Computed values

compound  theory  bulk resistivity × MFP, basal plane [10⁻¹⁶ Ω m²]  out-of-plane (c-axis) ρλ product [10⁻¹⁶ Ω m²]
CdI2-type NiTe₂  rev-vdW-DF2  12.30  12.61